First-principles data

* reaction 11/3 AlH3(N(CH3)3)(g) + 1/2 [NiCl2]2(g) → NiAl3(s) + 2/3 AlCl3(g) + 11/3 N(CH3)3(g) + 11/2 H2(g): ωB97M(2) with measured sublimation enthalpies and rev-vdW-DF2's formation energy of the solid (remark: the same calculation in ωB97M-V missed its lab check) Δ$_{r}$H(298 K) -3.47 eV
* reaction Ni(Me-amd)2(g) + 4 H2O2(g) → Ni(s) + 4 CO2(g) + 4 HCN(g) + 11 H2(g), Me-amd: N,N'-dimethylacetamidinate: ωB97M(2) with measured sublimation enthalpies (remark: the same calculation in ωB97M-V missed its lab check) Δ$_{r}$H(298 K) -5.93 eV
* the reaction IrCl(CO)3(g) + Zn(C2H5)2(g) → Ir(s) + Zn(C2H5)Cl(g) + 1/2 C2H4(g) + 1/2 C2H6(g) + 3 CO(g): ωB97M-V with measured sublimation enthalpies (remark: this method missed its lab check) Δ$_{r}$H(298 K) 0.04 eV
* reaction Rh(CH2CHCH2)3(g) + 9/4 chd(g) → Rh(s) + 15/4 C6H6(g) + 21/4 H2(g), chd: 1,3-cyclohexadiene: CCSD(T) with measured sublimation enthalpies Δ$_{r}$H(298 K) -1.68 eV